With r²SCAN, we obtain for an O atom (bonded to 2 In, 1 Ga and 1 Zn; 2.70 Å from the defect) at interstitial H (charge -1; as H on metal; nearest metals Ga at 1.7 Å, Zn at 1.7 Å, In at 3.0 Å, Ga at 3.0 Å and In at 3.2 Å) in amorphous In-Ga-Zn oxide (In:Ga:Zn = 2:2:1) (remark: such values missed their lab check; a learned potential made the glass; usually not the lowest form at this charge; includes a lasting rearrangement of the glass; the sign means little, as η is near 1) a quadrupole coupling C_Q of ¹⁷O of 1.66 MHz and a field-gradient asymmetry η of 0.95.
Calculations on an O atom (bonded to 3 In and 1 Zn; 3.29 Å from the defect) at an O vacancy (charge +2; the missing O was bonded to 1 In and 3 Zn; nearest metals Zn at 2.3 Å, Zn at 2.3 Å, Zn at 2.5 Å, In at 2.5 Å and Zn at 3.0 Å) in In-Zn-O in the amorphous phase (In:Zn at. ratio 1:1) with HSE06 on r2SCAN geometries (remark: such values missed their lab check; a learned potential made the glass) yield a quadrupole coupling C_Q of ¹⁷O of 2.39 MHz.